Simulation summary

[vdW-DF-C09] orthorhombic Sr3CoRh2Ir3Ge6 in F222 (remark: doubtful: it includes the strain energy of another functional's geometry): ΔEf = -0.66 eV/atom